{"compound": "substrate-free HfO2 film with a thickness of 6 cation layers, cut parallel to the (001) plane of the polar Pca21 crystal", "system": "slab at -1.5% equibiaxial strain, polar axis along [001], coverage of 1 OH⁻ (positive face) and 1 H⁺ (negative face) per 25 Å²", "method": "r2SCAN on r2SCAN+rVV10 geometries", "remark": "not checked against measurements; sensitive to the arrangement of H", "difference in vacuum energy level, positively poled face minus negatively poled face [eV]": -0.35}
{"compound": "substrate-free ZrO2 film with a thickness of 8 cation layers, cut parallel to the (011) plane of the polar Pca21 crystal", "system": "[001] polar axis, 1 N per 38 Å² cell replacing O on the positive side, each paired with one H⁺ added to the negative side", "method": "PBEsol on r2SCAN+rVV10 geometries", "remark": "not checked against measurements; sensitive to the arrangement of H", "difference in vacuum energy level, positively poled face minus negatively poled face [eV]": 0.19}